Simulation summary

α-cristobalite SiO2(101) with 4.9 single silanols per nm², Hf atom (in C10H10ClHf; bonded to Cl and 10 C, and to O of the surface) of the adsorbed product of the step O-H* + HfCp2Cl2 → O-Hf(C5H5)2Cl* + HCl, coverage 0.61 per nm² by r²SCAN+rVV10 (remark: the product may have lower forms) => bond length Hf-Cl 2.47 Å, shortest bond length Hf-C 2.47 Å, longest bond length Hf-C 2.53 Å, bond length Hf-O (to the surface) 1.96 Å, height above the adsorbate-free surface's top heavy atom 1.8 Å
Si(100)-(2×1):H,OH with one of each on every dimer and all OH along the same edge of the row, Hf atom (in Cl2Hf; bonded to 2 Cl, and to 2 O of the surface) of the adsorbed product of the step O-H* + O-HfCl3* → (O)2HfCl2* + HCl (earlier: HfCl4 binds at O-H and loses Cl as HCl), areal coverage of 0.85 per square nanometer by r²SCAN+rVV10 (remark: the product may have lower forms) => bond length Hf-Cl 2.33 Å, bond length Hf-O (to the surface) 1.92 Å, height above the adsorbate-free surface's top heavy atom 1.1 Å